According to r²SCAN molecular dynamics, one impact of a neutral 25 eV Ar atom on clean Si(100) surface with the p(2×2) buckled-dimer reconstruction (θ_i = 0° from the normal, aim point 0.1 Å off the topmost Si, impact parameter b = 0.10 Å (top Si) and 1.82 Å (Si, 1.4 Å deep), T_slab = 0 K, at peak projectile force F_max) (remark: one trajectory, not a mean) has a force on the projectile of 35.2 eV/Å, a distance from the projectile to the nearest Si atom of 1.53 Å, a depth of the projectile (below the host's highest atom, negative above it) of -1.21 Å and a kinetic energy of the projectile of 8.02 eV.

At the harmonic transition-state theory on rev-vdW-DF2 level, the decomposition step of surface-bound cyclic C(CHCH2)CHCHCHCH to cyclic C(CHCH)CHCHCHCH plus adsorbed H on Ru(10-11) (remark: this method missed its lab check on barriers) shows a log10 of the forward rate constant in s⁻¹ (200 °C) of 9.8, a log10 of the forward rate constant in s⁻¹ (300 °C) of 10.4, a log10 of the forward rate constant in s⁻¹ (400 °C) of 10.8 and a log10 of the backward rate constant in s⁻¹ (300 °C, per site at unit coverages) of 7.0.

At the HSE06 on r²SCAN geometries level, an O atom (bonded to 2 In and 2 Zn; 2.56 Å from the defect) at interstitial H (charge -1; as H on metal; nearest metals Zn at 1.7 Å, Zn at 1.8 Å, In at 2.1 Å, In at 3.1 Å and In at 3.3 Å) in amorphous mixed oxide of indium, gallium and zinc in the atomic proportions 2:1:1 (remark: such values missed their lab check; a learned potential made the glass; usually not the lowest form at this charge) shows a quadrupole coupling C_Q of ¹⁷O of -3.72 MHz.

At the B2GP-PLYP-D3(BJ)//ωB97X-D3(BJ) level, the gas-phase ion-pair formation e⁻ + SnH3(iPr) → SnH2(iPr)⁺ + H⁻ + e⁻ (remark: not checked against measurements) shows a thermochemical threshold energy at 0 K of 9.50 eV.

At the RPBE level, H at the [1-10]-tilt Σ11 (113) symmetric grain boundary in fcc Ir (1.17 solute atoms/nm²) (remark: the same calculation in r2SCAN missed its lab check) shows a segregation energy from its most stable site in bulk Ir (negative if bound) (most stable site) of -0.39 eV.

According to ωB97M-V//ωB97X-D3(BJ), the gas-phase dissociative electron attachment e⁻ + Htfac → CF3C(OH)CHCO + CH3⁻ (parent molecule: trifluoroacetylacetone (enol)) (remark: not checked against measurements) has a thermochemical threshold energy at 0 K of 3.83 eV.

At the transition-state theory on optB88-vdW//r²SCAN+rVV10 level, the reaction Ru(EtCp)2 → C14H17Ru* + H* (by C-H scission; Ru(EtCp)2 = bis(ethylcyclopentadienyl)ruthenium) at a full inhibitor layer of ethanol (bound by EtOH → C2H5O* + ½ H2; 5.4 per nm²) on clean Co(0001) (1.47 nm² supercell, gas pressure 10 Pa) (remark: not checked against measurements; a product has no bond to the surface, and might desorb; an unconfirmed saddle; assumes that the H is carried off; the inhibitors move aside, over an unknown barrier; with estimated vibrations) shows a log10 of the net rate per site in s⁻¹, ignoring competing reactions (150 °C) of -23.8, a log10 of the net rate per site in s⁻¹, ignoring competing reactions (250 °C) of -19.5 and a log10 of the net rate per site in s⁻¹, ignoring competing reactions (350 °C) of -16.5.

According to ωB97M-V/SMD//B3LYP-D4, OH⁻ attack on a Ge(SiH3)(OH)2-SiH3 cluster representing SiGe with Ge–Si bond rupture in aqueous medium (3 additional explicit water molecules, 1 M etchant, associative mechanism) (remark: this method missed its lab check; ωB97M-V's barriers for Ge and SiGe are far above those from measured etch rates) has a Gibbs energy barrier at 25 °C (largest rise from the reactants or any minimum reached first) of 77.1 kJ/mol, a log10 of the Eyring rate per bond in s⁻¹ (25 °C, 1 mol/L of etchant) of -0.7 and a log10 of the second-order Eyring rate constant per bond in L mol⁻¹ s⁻¹ (25 °C, dilute limit) of -0.7.

According to ωB97M(2) with measured sublimation enthalpies and rev-vdW-DF2's formation energy of the solid, the overall reaction NbCl5(g) + (13/2) SiH3Cl(g) = NbSi2(s) + (5/4) SiCl4(g) + (13/4) SiH2Cl2(g) + (13/2) H2(g) (remark: the same calculation in ωB97M-V missed its lab check) has a reaction enthalpy at 298 K of -3.64 eV.

At the rev-vdW-DF2//r²SCAN+rVV10 level, the removal of one surface atom as AlH3(g) on H adsorbed on clean Al(110), coverage 17.8 nm⁻² (0.90 nm^2 surface supercell) (remark: not checked against measurements; a rebuilt layer, which a real surface needn't reach; an upper bound) shows a removal energy (at the easiest site found, with any ligands taken from the surface) of 1.72 eV.

According to r²SCAN-D4//PBE0-D3(BJ), the gas-phase reaction MoCl5(NCMe) → MoCl5 + MeCN (NCMe: acetonitrile) (remark: this method missed its lab check) has a bond dissociation enthalpy at 298 K of 63.1 kJ/mol.

According to r²SCAN-D4//PBE0-D3(BJ), the gas-phase reaction [HfMe4]2 → 2 HfMe4 (remark: not checked against measurements) has a dissociation enthalpy at 298 K of 31.6 kJ/mol.

According to harmonic transition-state theory on r²SCAN+rVV10//rev-vdW-DF2, CH2NH2* → CH2* + NH2* on Co/Si-terminated CoSi(100) (remark: the same calculation in rev-vdW-DF2 missed its lab check on barriers; the slab's lower magnetic state isn't used) has a log10 of the forward rate constant in s⁻¹ (200 °C) of 3.7, a log10 of the forward rate constant in s⁻¹ (300 °C) of 5.5 and a log10 of the forward rate constant in s⁻¹ (400 °C) of 6.8.

According to r²SCAN+rVV10, layered hexagonal (held flat) GaN with La on 16.7% of the cation sites (clamped to the wurtzite phase's (0001) plane at +3% biaxial strain, one quasi-random Ga40La8N48 cell) has a mean Bader charge of Ga of 1.63 e, a mean Bader charge of La of 1.87 e and a mean Bader charge of N of -1.67 e.

According to hybrid DFT (HSE06), an O vacancy in amorphous Ga-Zn oxide (Ga:Zn = 1:1) (162-atom sample no. 4) (remark: a learned potential made the glass; not checked against measurements; corrected for the glass's own relaxation) has a long-range migration barrier from the deepest site (charge +2) of 1.95 eV.

According to B2GP-PLYP-D3(BJ)//ωB97X-D3(BJ), the gas-phase dissociative ionization e⁻ + Ga(OAc)2 → Ga(OAc)⁺ + OAc + 2 e⁻ (remark: not checked against measurements) has a thermochemical threshold energy at 0 K of 11.24 eV.